Computed values

BaO2 (No. 63), under uniaxial strain of -3.6% in the [010] direction; B3LYP; calculated smallest direct gap 4.730 eV
RuNi2Al2Ge (I4/mmm); SevenNet-0 (machine-learned potential); volume 12.8 Å³/atom